Computed values

Q: What does r2SCAN give for Al4 Cu1 Gd1 Ge2 in C2/m, no. 12?
A: The volume per atom is 18.9 A^3/atom.

Q: What does PET-MAD-S 1.6 (machine-learned potential) give for Cd5 Se6 Zn1 in P31m, no. 157?
A: The volume per atom is 27.7 A^3/atom.

Task: estimate the non-SCC DFTB (tight binding) result for C3 Si5 in P3m1, no. 156.
Answer: volume per atom 14.6 A^3/atom

Q: What does r2SCAN+rVV10 give for SrPb2I2Br4 in Pm?
A: The volume per atom is 38.3 A^3/atom.

Task: estimate the PET-OMat-S (machine-learned potential) result for Al1 As3 In2 in Cmc2₁, no. 36.
Answer: volume per atom 27.4 A^3/atom

Q: What does r2SCAN give for Nb2Co2GaSb in I-42d?
A: The volume per atom is 16.3 A^3/atom.

Task: estimate the PET-OMAD-S (machine-learned potential) result for La5 Ru1 Se4 in I4/m, no. 87.
Answer: volume per atom 27.2 A^3/atom

Task: estimate the LDA result for Mo3Rh in Pm-3n.
Answer: volume per atom 14.7 A^3/atom